Computed values

| Formula | Space group | System | Theory | Remark | Result | experiment |
|---|---|---|---|---|---|---|
| zinc-blende ZnS | - | - | r²SCAN | - | calculated E_g^dir 2.70 eV | band gap = 3.6 eV (sphalerite) |
| Ca3ZrSi2O9 | P21/c | Li on Ca's site, site 4e at 0.36 0.08 0.39 | r2SCAN with HSE06 band edges | further charges may be stable | charge-state transition level (−/0) referenced to the VBM 1.47 eV; charge-state transition level (−/0) under the CBM 4.87 eV | - |